DFT results

Mn₂VSn (Fm3̄m, #225) / DFT (r2SCAN) / colour CIELAB (L*): 78 / colour CIELAB (a*): 4 / colour CIELAB (b*): 1 / colour CIELAB (C*): 4
Ca2Y (P-3m1) / DFT (r2SCAN) / colour CIELAB (L*): 81 / colour CIELAB (a*): -2 / colour CIELAB (b*): 5 / colour CIELAB (C*): 6
La₈Mg₂Zn (C2/m, #12) / DFT (r2SCAN) / colour CIELAB (L*): 87 / colour CIELAB (a*): -1 / colour CIELAB (b*): 3 / colour CIELAB (C*): 3
Pd2SnGe (P21/m) / DFT (r2SCAN) / colour CIELAB (L*): 81 / colour CIELAB (a*): 0.00 / colour CIELAB (b*): 3 / colour CIELAB (C*): 3
HfAlB₄ (Immm, #71) / DFT (r2SCAN) / colour CIELAB (L*): 76 / colour CIELAB (a*): -2 / colour CIELAB (b*): 2 / colour CIELAB (C*): 3
Sr₂MgPd₄In₃ (P4̄m2, #115) / DFT (r2SCAN) / colour CIELAB (L*): 87 / colour CIELAB (a*): -6 / colour CIELAB (b*): 19 / colour CIELAB (C*): 20
Ca₂Mg₂Zn₁₅ (R3̄m, #166) / DFT (r2SCAN) / colour CIELAB (L*): 88 / colour CIELAB (a*): -1 / colour CIELAB (b*): 0.00 / colour CIELAB (C*): 2
LaRuPtGa₂ (P4/nmm, #129) / DFT (r2SCAN) / colour CIELAB (L*): 80 / colour CIELAB (a*): -3 / colour CIELAB (b*): 8 / colour CIELAB (C*): 9